clean Pt(111) surface, In atom (in C2H6In; bonded to 2 C, and to 3 Pt of the surface) of the adsorbed product of the step InMe3 → InMe2* + Me*, coverage 0.94 per nm² / r2SCAN ΔSCF on r2SCAN+rVV10 geometries (remark: its lab check passed, but had no case like this; the program warned about the relaxation's electronic state; its calibration, in a metal, may not carry over; the product may have lower forms) / In 3d5/2 core-level binding energy relative to EF (calibrated against one experimental peak) 443.32 eV
hydroxylated MgO(111) surface with 13.1 bridging OH groups per nm², In atom (bonded to 3 C, and to O of the surface) of intact adsorbed InMe3, coverage 1.09 per nm² / PBEsol ΔSCF on r2SCAN+rVV10 geometries (remark: its lab check passed, but had no case like this; its calibration, in a metal, may not carry over) / binding energy Eb of the indium 3d5/2 level with respect to the vacuum level of the surface without adsorbates (calibrated to one measured line) 447.23 eV
In0.5Ga0.5As(110) (clean surface), surface In atom (bonded to 2 As, and to 2 O of the adsorbate; 0.7 Å below the adsorbate-free surface's top heavy atom) beside intact adsorbed RuO4, coverage 0.69 per nm² / PBEsol ΔSCF on r2SCAN+rVV10 geometries (remark: its lab check passed, but had no case like this; the alloy is an ordered stand-in; its calibration, in a metal, may not carry over; a bond of the surface opens) / binding energy Eb of the indium 3d5/2 level with respect to the vacuum level of the surface without adsorbates (calibrated to one measured line) 449.30 eV
amorphous HfO2 with 6.7 F atoms/nm², In atom (bonded to 3 C, and to O of the surface) of intact adsorbed InMe3, coverage 0.84 per nm² / HSE06 ΔSCF on r2SCAN+rVV10 geometries (remark: its lab check passed, but had no case like this; one small patch, and a learned potential made the glass; the surface is metastable, as it has a lower form; its calibration, in a metal, may not carry over) / binding energy Eb of the indium 3d5/2 level with respect to the vacuum level of the surface without adsorbates (calibrated to one measured line) 450.00 eV
bare bixbyite In2O3(111), surface In atom (bonded to 6 O; 1.0 Å below the adsorbate-free surface's top heavy atom) beside reacted WF6 (split into F5W (on In and O) and F (on In)), coverage 0.56 per nm² / r2SCAN ΔSCF on r2SCAN+rVV10 geometries (remark: its lab check passed, but had no case like this; its calibration, in a metal, may not carry over; other products may be lower) / binding energy Eb of the indium 3d5/2 level with respect to the vacuum level of the surface without adsorbates (calibrated to one measured line) 449.45 eV
hydroxylated wurtzite ZnO(10-10) bearing terminal OH, bridging OH and H2O at 3.0, 3.0 and 3.0 per nm² respectively, In atom (in C2H6In; bonded to 2 C, and to 2 O of the surface) of the adsorbed product of the step O-H* + InMe3 → O-InMe2* + CH4, coverage 0.75 per nm² / PBEsol ΔSCF on r2SCAN+rVV10 geometries (remark: its lab check passed, but had no case like this; its calibration, in a metal, may not carry over; the product may have lower forms) / binding energy Eb of the indium 3d5/2 level with respect to the vacuum level of the surface without adsorbates (calibrated to one measured line) 449.30 eV
(2×1)-reconstructed Si(100) surface with one Si–OH and one Si–H per dimer, all Si–OH on the same side of the row, In atom (bonded to 3 Cl, and to O of the surface) of intact adsorbed InCl3, coverage 0.85 per nm² / PBEsol ΔSCF on r2SCAN+rVV10 geometries (remark: its lab check passed, but had no case like this; the surface is metastable, as it has a lower form; its calibration, in a metal, may not carry over; less sure, as electrons probably drifted into a level that the hole pulls down) / binding energy Eb of the indium 3d5/2 level with respect to the vacuum level of the surface without adsorbates (calibrated to one measured line) 450.27 eV
clean W(110) surface, In atom (bonded to 4 W of the surface) of reacted InCl3 (split into In (on W) and 3 × Cl (on W)), coverage 0.88 per nm² / RPBE ΔSCF on r2SCAN+rVV10 geometries (remark: its lab check passed, but had no case like this; its calibration, in a metal, may not carry over; other products may be lower) / In 3d5/2 core-level binding energy relative to EF (calibrated against one experimental peak) 443.23 eV